Crystal	Space group	Theory	(ρλ)_max (worst transport axis) [×10⁻¹⁶ Ω m²]
Pd$_{2}$CuZn$_{3}$Ga$_{3}$	P$\bar{6}$2m	DFT-r2SCAN	17.8
LaNiCuSi$_{2}$	I$\bar{4}$m2	DFT-r2SCAN	14.0
Ca$_{2}$LaZn$_{4}$	Immm	DFT-r2SCAN	34.2
Ca3Zn4Si4	Immm	DFT-r2SCAN	143
HfCrP	Pnma	DFT-r2SCAN	60.8
Y$_{6}$Pd$_{5}$Zn	Cmmm	DFT-r2SCAN	12.9
B2 Cu1 Ir2	No. 139	DFT-r2SCAN	107
NbRh$_{2}$Au	Pmmn	DFT-r2SCAN	20.9